Simulation summary

Ba6Sb2PS in P21/c by r²SCAN+rVV10 → heat of formation -1.43 eV per atom
CrRh2Ir in Ama2 by r2SCAN → heat of formation -0.16 eV per atom
NbCoB in P-62m by r2SCAN → heat of formation -0.56 eV per atom
Y2Mg2Cu15 in R-3m by r2SCAN → heat of formation -0.12 eV per atom
aluminum(III) oxide (Al2O3) in C2/m by r2SCAN → heat of formation -3.22 eV per atom; vs observed: Al2O3 (phase not stated): formation enthalpy -1676 kJ/mol (298.15 K)
cesium hydroselenide (CsSeH) in P21/m by r²SCAN+rVV10 → heat of formation -0.87 eV per atom; vs observed: CsSeH (Pm-3m): formation enthalpy -36.7 kcal/mol (298 K)
Tl2TbScTe4 in P2/m by r²SCAN+rVV10 → heat of formation -1.15 eV per atom
K3Cu2CrCl9 in P-3m1 by r²SCAN+U → heat of formation -1.50 eV per atom